Calculated properties

[DFT-PBEsol] Ge2Bi3SbTe8, two-dimensional (2D) nanosheet, -3% equibiaxial in-plane strain: theoretical band gap = 0.92 eV
[DFT-PBEsol] PdAuSn8 [C222], at 8 GPa (remark: doubtful): DOS at EF = 0.403 states/eV per atom
[MACE-MPA-0 (machine-learned potential)] NiAl2B6 [R-3m] (remark: without LO-TO splitting): maximum zone-center phonon frequency (no LO-TO splitting) = 672 cm^-1
[DFT-PBE] In2GaAlSe6 [R3], uniaxial strain ε = -1% along [11-20] (remark: doubtful: the k-mesh, or the interpolation on it, may be too coarse): density of electronic states g(E) within roughly 0.2 eV on either side of the Fermi level = 0.017 states/eV per atom
[DFT-PBE] Hf4CN [P2/c]: theoretical density = 12.69 g/cm^3, mean nearest-neighbour distance = 2.240 angstrom, a-axis lattice constant = 5.720 angstrom, length of lattice vector b = 6.391 angstrom, lattice constant c = 5.720 angstrom, conventional unit cell angle β = 112.2 °
[PBE+D3(BJ)] LaBiN2Br2 [Pmm2]: ΔHf = -0.52 eV/atom
[MACE-MPA-0 (machine-learned potential)] w-BN [P6_3mc] (remark: doubtful: it includes the strain energy of another functional's geometry): structural energy difference relative to the P-6m2 form = 86.31 meV per atom
[PBE+D3(BJ)] Ga2TeSe [R3m]: mean atomic volume = 27.2 Å3/atom